DFT results

[r²SCAN] V_O+NH near the interface of amorphous HfO2 on amorphous In2O3, 1.0 Å into the amorphous HfO2 from interface 1 (remark: one site in one model; a metastable level in HSE06; the passivant doesn't stay bonded at the defect; the defect moves or rebonds away from this site; a nearby site is lower; a lower state of another sort isn't counted; includes a wider rearrangement of the stack; its depth differs with its charge; the same calculation in HSE06 missed its lab check): thermodynamic transition level ε(+4/+3) relative to the valence band maximum of amorphous In2O3 = 1.10 eV